DFT results

According to GGA-PBEsol, CsNaLi₂Se₂ [P4mm, tetragonal] has an average volume per atom of 26 Å^3/atom.
At the r²SCAN level, cadmium tin arsenide [P4̄m2, tetragonal] shows an average volume per atom of 28 Å^3/atom.
According to HSE06+D3(BJ), Sn₃SSe₅ [P3m1, trigonal] has an elastic stiffness constant C13 of 17.71 GPa, an elastic stiffness constant C33 of 40.10 GPa, an elastic stiffness constant C44 of 13.54 GPa and a νH of 0.247.
According to PET-OMat-S (machine-learned potential), NiAlSn [F4̄3m, cubic] (remark: without LO-TO splitting) has a highest phonon wavenumber at q = 0 (without LO–TO splitting) of 226 cm-1.
According to r²SCAN+D3(BJ)-ATM, InSiO₃ [P3̄1m, trigonal] has an effective mass of electrons of 0.36 m_e.
At the HSE level, BaMgAg₂V₂O₈ [P3̄, trigonal] (+2.25% strain along [11̄00], no Poisson relaxation) shows a nearest-neighbor distance averaged over all atoms of 1.909 Å, a shortest V nearest-neighbour distance of 1.662 Å and a largest V–ligand distance in the first coordination shell of 1.725 Å.
According to HSE, Pd₇In [I4/mmm, tetragonal] (+3% uniaxial strain parallel to [100]) has a theoretical band gap of 0.0 eV.
According to HSE, In₃GaAl₂N₆ [P3m1, trigonal] ((0001) in-plane biaxial strain of -2.4%) has an average volume per atom of 13 Å^3/atom.
According to PBE0, LiNaGa2S4 [I-4] has a theoretical band gap of 4.7 eV.
At the DD-r²SCANH level, MgZnSSe [P6₃mc, hexagonal] (under 2 GPa pressure) shows a theoretical band gap of 3.8 eV.
According to GGA-PBEsol, ordered Al₀.₂₅Ga₀.₇₅P [P3m1, trigonal] (remark: without LO-TO splitting) has a highest phonon wavenumber at q = 0 (without LO–TO splitting) of 443 cm-1.
According to r²SCAN, Hg₃WN₄ [I4̄2m, tetragonal] (remark: doubtful: the gap is so narrow that the bands may be crossed or inverted) has a theoretical min. direct gap of 0.698 eV.